At the HISS level, self-trapped holes (a peroxide at charge +2) in amorphous Ga-Zn oxide (Ga:Zn = 2:1) (EF at E_CBM, compared with the undefected film) (remark: a learned potential made the glass; not checked against measurements, and a related check on crystals missed) shows a standard deviation over sites at the top of the valence band of the formation energy (charge +2) of 0.36 eV.
According to r²SCAN, self-trapped holes (a peroxide at charge +2) in amorphous In-Ga-Zn oxide (In:Ga:Zn = 4:2:3) (EF at E_CBM, compared with the undefected film) (remark: a learned potential made the glass; not checked against measurements, and a related check on crystals missed) has a standard deviation over sites at the top of the valence band of the formation energy (charge +2) of 0.32 eV.